When trigonal Au<sub>2</sub>CuInSn [P3m1, #156] (-1.5% (11-20) biaxial strain) is calculated with r2SCAN, the D(E) averaged from about 0.2 eV below to about 0.2 eV above E<sub>F</sub> is 0.288 states/eV per atom, the strain energy is 1.466 meV atom⁻¹ and the average of the two in-plane principal stresses (tension taken as positive) is -1.043 GPa.